DFT results

- bare m-HfO2(-111) surface, surface O atom (bonded to 2 Hf, and to Ta of the adsorbate; 0.2 Å above the adsorbate-free surface's top heavy atom) beside the adsorbed product of the step Ta(NMe2)5 → Ta(NMe2)4* + NMe2*, coverage 0.76 per nm²: PBEsol ΔSCF on r²SCAN+rVV10 geometries (remark: its lab check passed, but had no case like this; the product may have lower forms) core-level O 1s binding energy (from the vacuum level of the adsorbate-free surface, calibrated to one measured line) 535.64 eV, core-level O 1s binding-energy shift (relative to the substrate's own line) -0.02 eV
- bare m-ZrO2(-111) surface, O atom (in C3H7O; bonded to C, and to Zr of the surface) of reacted Ti(OiPr)4 (split into C9H21O3Ti (on O and Zr) and C3H7O (on Zr)), coverage 0.56 per nm²: HSE06 ΔSCF on r²SCAN+rVV10 geometries (remark: its lab check passed, but had no case like this; other products may be lower) core-level O 1s binding energy (from the vacuum level of the adsorbate-free surface, calibrated to one measured line) 535.17 eV, core-level O 1s binding-energy shift (relative to the substrate's own line) -0.01 eV
- hydroxylated (001) surface of anatase TiO2 with 4.7 terminal OH groups per nm², O atom (bonded to H and C; donating an H bond to O) of intact adsorbed EtCOOH, coverage 0.78 per nm²: r²SCAN ΔSCF on r²SCAN+rVV10 geometries (remark: the real surface's full reconstruction is left out) core-level O 1s binding energy (from the vacuum level of the adsorbate-free surface, calibrated to one measured line) 538.48 eV, core-level O 1s binding-energy shift (relative to the substrate's own line) 2.83 eV, initial-state part of the O 1s shift (relative to the substrate's own line) 0.92 eV, final-state (screening) part of the O 1s shift (relative to the substrate's own line) 1.91 eV
- hydroxyl-terminated α-Al2O3(0001) at a bridging OH coverage of 15.3 nm⁻², surface O atom (bonded to H and 2 Al, and to Al of the adsorbate; donating 2 H bonds to O; 0.2 Å above the adsorbate-free surface's top heavy atom) beside intact adsorbed Al(NMe2)3, coverage 0.73 per nm²: r²SCAN ΔSCF on r²SCAN+rVV10 geometries (remark: its lab check passed, but had no case like this) core-level O 1s binding energy (from the vacuum level of the adsorbate-free surface, calibrated to one measured line) 536.30 eV, core-level O 1s binding-energy shift (relative to the substrate's own line) 2.06 eV, initial-state part of the O 1s shift (relative to the substrate's own line) 1.62 eV, final-state (screening) part of the O 1s shift (relative to the substrate's own line) 0.44 eV